{"formula": "HfO₂", "case": "primary knock-on oxygen atom, monoclinic baddeleyite, a < b < c, β = 99°, bonded to 3 Hf, 192-atom supercell at 0 K, recoil along [1 -0.98 0.34], 17° from pointing at a bonded neighbour, impact parameter 0.6 Å to the Hf atom 2.0 Å ahead, single trajectory at 42.8 eV recoil energy", "xc": "r2SCAN molecular dynamics", "remark": "the pseudopotentials are a few % off in the closest collision", "time at which the potential energy reaches its maximum [fs]": 5.7, "displacement of the primary knock-on atom from its lattice site at maximum potential energy [Å]": 1.03, "closest approach between any two hafnium atoms in the cell [Å]": 2.75, "minimum Hf–O distance reached in the cell [Å]": 1.18, "closest approach between any two oxygen atoms in the cell [Å]": 1.43}
{"formula": "GaP", "sg": "F-43m", "case": "primary knock-on gallium atom, PKA bonded to 4 P, 144-atom supercell, T = 0 K, recoil about 3° off [111] and 3° from the direction to a bonded neighbor, impact parameter 0.1 Å with the P atom 2.4 Å ahead, single trajectory at a PKA energy of 14.3 eV", "xc": "r2SCAN molecular dynamics", "time at which the potential energy reaches its maximum [fs]": 141.5, "displacement of the primary knock-on atom from its lattice site at maximum potential energy [Å]": 2.00, "closest approach between any two gallium atoms in the cell [Å]": 2.23, "minimum Ga–P distance reached in the cell [Å]": 1.72, "closest approach between any two phosphorus atoms in the cell [Å]": 1.89}